First-principles data

Formula; Symmetry; Case; Functional; Formation energy with respect to competing phases (PBEsol) [meV/atom]
tetragonal KOH·2H₂O; P4mm, #99; compare: mixture; PBEsol against the same mixture; 8